Simulation summary

crystal  system  method  remark  result
the aqueous cleavage of the Si-C bond of SiF3-CH3 (a cluster model of a low-k organosilicate) by OH⁻ with N(CH3)4⁺  3 further explicit waters, etchant at 1 mol/L, its parts already together, associative path  r2SCAN-D4/SMD//B3LYP-D4  this method missed its lab check  Gibbs free energy of the reactant complex relative to the separated reactants at 25 °C 32.1 kJ mol⁻¹; Gibbs free energy of the first transition state (Si-O bond formation and H transfer) relative to the separated reactants at 25 °C 37.7 kJ mol⁻¹; ΔG<sub>IM</sub> relative to the sum of the isolated reactants (adduct intermediate, T = 25 °C) -46.3 kJ mol⁻¹; Gibbs energy of the second transition state relative to the separated reactants (Si-O forms, Si-C breaks and H transfer, 25 °C) 84.7 kJ/mol; free energy of the product complex with respect to the isolated reactants at 25 °C -149.9 kJ mol⁻¹
Hf(NEtMe)4 adsorbed on bare monoclinic HfO2(-111)  associative (non-dissociative) adsorption at 0.76 nm⁻²  RPBE-D3//r2SCAN+rVV10  not checked against measurements  electronic adsorption energy ΔE<sub>ads</sub>, exothermic negative -3.00 eV
bare Mo(110)  Hf atom (bonded to 4 F, and to Mo of the surface) of intact adsorbed HfF4, coverage 0.89 per nm²  r2SCAN ΔSCF on r2SCAN+rVV10 geometries  not checked against measurements; less sure for a transition metal in a compound  ΔBE(Hf 4f7/2) vs. Hf bonded to 4 F in gas-phase HfF<sub>4</sub>, after adding the work function Φ of the adsorbate-free surface -4.78 eV; initial-state Hf 4f7/2 binding energy shift (vs. Hf bound to 4 F in gaseous HfF<sub>4</sub>, work function of the adsorbate-free surface added) -0.65 eV; core-hole screening part of ΔE<sub>B</sub>(Hf 4f7/2) relative to Hf coordinated by 4 F in HfF<sub>4</sub>(g), with the adsorbate-free work function Φ added -4.13 eV
elementary step CH<sub>2</sub>CCHC* → CH<sub>2</sub>C* + CHC* on Si-terminated PtSi(011) (b < a < c setting)  -  RPBE//rev-vdW-DF2  -  reaction barrier measured from the adsorbed reactant 1.68 eV
electron-attachment-induced CO loss from gas-phase MnBr(CO) giving MnBr⁻  -  ωB97M-V//ωB97X-D3(BJ)  not checked against measurements  minimum energy thermochemically required for the reaction at 0 K -1.01 eV
aqueous-phase conversion of [Ge(OH)<sub>6</sub>]²⁻ to [Ge(C<sub>2</sub>O<sub>4</sub>)(OH)<sub>4</sub>]²⁻ with uptake of one C<sub>2</sub>H<sub>2</sub>O<sub>4</sub> and release of 2 H<sub>2</sub>O  ligand, in any protonation state: oxalate  r2SCAN-D4/SMD//B3LYP-D4 with no outer waters  not checked against measurements, and ωB97M-V/SMD's mean absolute error on binding constants is 8.1 log units  log K value for the reaction at 25 °C 25.8
reaction GeH<sub>2</sub>(NH<sub>2</sub>)<sub>2</sub>(g) + e⁻ → GeH(NH<sub>2</sub>)<sub>2</sub>(g) + H⁻(g)  -  ωB97M-V//ωB97X-D3(BJ)  not checked against measurements  minimum energy thermochemically required for the reaction at 0 K 2.65 eV
In-Ga-Zn oxide (amorphous, 1:1:2 metal atomic ratio)  O atom (bonded to 2 Ga and 1 Zn at 1.84 to 2.15 Å), quenched, defect-free, sample ID 3  r2SCAN with semicore states  such values missed their lab check; a learned potential made the glass  ¹⁷O quadrupolar coupling constant C_Q 4.95 MHz
AcBbA BcCaB → AcBbA CaAbC sliding pathway of bilayer α-In<sub>2</sub>Se<sub>3</sub> with its four-coordinate sides face to face  under a normal load of 0.5 GPa, stacking sequence read from the bottom, uppercase = anion  r2SCAN+rVV10  not checked against measurements; a layer's own planes slip at some shifts, so it may keep its form only by symmetry  shear DW energy (FK model) 0.746 eV/nm; tensile domain wall energy (Frenkel-Kontorova model) 1.360 eV/nm; domain wall (DW) width (tensile type, Frenkel-Kontorova estimate) 5.89 nm
the Σ19 (331)[1-10] symmetric tilt grain boundary in rock-salt MgO  -  PBEsol  from thin grains and few k-points, so it can be tenths of an eV off  energy of the highest occupied state relative to the bulk valence-band top 0.03 eV; energy of the lowest empty state relative to the bulk conduction-band edge -1.42 eV
gas-phase cleavage of the parent ion Si(O)H(OH)⁺ into the fragment ion SiH(OH)⁺ and atomic O  -  ωB97M-V//ωB97X-D3(BJ)  not checked against measurements  dissociation energy D_0 4.47 eV
As substituting for one Si atom at a depth of 0.5 Å in Si-terminated tetragonal MoSi<sub>2</sub>(112)  -  RPBE on rescaled rev-vdW-DF2 geometries  the same calculation in rev-vdW-DF2 missed its lab check on pure metals  ΔE<sub>sub</sub> (As from AsH<sub>3</sub>(g) − 3/2 H<sub>2</sub>(g), Si to Si(s)) -0.64 eV; energy change on moving the impurity to this site from an equivalent site 4.4 Å below the surface -0.97 eV
a-In<sub>2</sub>O<sub>3</sub>  In atom (bonded to 5 O; 3.03 Å from the defect) at interstitial H (charge +1; as a hydroxyl; nearest metals In at 2.5 Å, In at 2.6 Å, In at 2.7 Å, In at 2.8 Å and In at 3.0 Å)  r2SCAN  such values missed their lab check, which had only other elements; a learned potential made the glass  ¹¹⁵In quadrupolar coupling constant C_Q -231 MHz; quadrupole asymmetry parameter η 0.67
gaseous RhOBr⁻  quartet, anion of: bromooxorhodium  ωB97X-D3(BJ)  -  Hirshfeld partial charge on rhodium 0.06 e; Hirshfeld partial charge on oxygen -0.52 e; Hirshfeld partial charge on bromine -0.54 e; spin population (Hirshfeld) of the rhodium atom 2.09; spin population (Hirshfeld) of the oxygen atom 0.81; spin population (Hirshfeld) of the bromine atom 0.10
oxygen vacancy near the a-ZrO<sub>2</sub>/a-Al<sub>2</sub>O<sub>3</sub> interface  site in the amorphous ZrO<sub>2</sub> film, 5.7 Å off interface 1, CN = 3 (Zr)  HSE06  one site in one model; the glass itself may hold the carrier; a lower structure may be missing; this method missed its lab check  Fermi level above the amorphous ZrO<sub>2</sub> VBM at which charge states +2 and +1 have equal formation energy 4.23 eV; energy from the +2/+1 transition level up to the amorphous ZrO<sub>2</sub> CBM 0.84 eV; Fermi level above the amorphous Al<sub>2</sub>O<sub>3</sub> VBM at which charge states +2 and +1 have equal formation energy 4.25 eV; energy from the +2/+1 transition level up to the amorphous Al<sub>2</sub>O<sub>3</sub> CBM 1.19 eV
gaseous PCl2Br  name: bromodichlorophosphine  PBE0-D3(BJ)//ωB97X-D3(BJ)  not checked against measurements  adiabatic ionization energy (AIE) 9.45 eV; EA_ad 1.56 eV; vertical detachment energy (VDE) of the anion 3.73 eV